DFT results

At the rVV10 level, SnZr₂Se₃S₃ in P1 shows a G_VRH of 16.35 GPa, an aggregate Young's modulus Y (VRH) of 42.01 GPa and a Voigt-Reuss-Hill Poisson ratio ν_VRH of 0.285.
At the WC level, LiZrPdGa in F-43m shows a me* of 1.12 m_0.